Nb3CuO8(001) surface [P21/c, No. 14], terminated by O over O, from the bulk band edges; hybrid DFT (HSE06); EA: 5.57 eV
α-V2Cu3O8(010) surface [P-1, No. 2], terminated by a half-occupied layer of Cu over O, from the bulk band edges; DFT (r2SCAN); EA: 5.79 eV
Ca2V2O7 [P-1], (001) surface, ending in O over O and CaO, from the bulk band edges; DFT (r2SCAN); ionization potential (IP): 7.12 eV
Ti2Ge3Si(010) surface [Pmma, No. 51], terminated by TiGeSi over TiGe2; DFT (r2SCAN); workfunction: 4.42 eV
Sr3BaF8 [Pm-3m, No. 221], Ba-site vacancy (V_Ba); r²SCAN with HSE06 band edges (remark: further charges may be stable); number of unpaired electrons per defect of charge -1: 1; number of unpaired electrons per defect of charge -2: 0.00
HgRb6Se4(11-20) surface [P63mc, No. 186], terminated by Rb over RbSe, from the bulk band edges; r²SCAN+rVV10; ionization potential (IP): 2.94 eV
Er3LaS6(100) surface [P21/m, No. 11], terminated by S over Er and S, from the bulk band edges; hybrid DFT (HSE06) (remark: 4f levels left out); ionization potential (IP): 5.70 eV
diamond (C), B-B pair (B_C–B_C); DFT (r2SCAN); acceptor ionization energy (0/-): 0.88 eV; (-/2-) defect level above the top of the valence band: 2.27 eV